Computed values

## As3PO2S4 in P21/m
r2SCAN+D4 results
cell volume per atom: 23 A^3/atom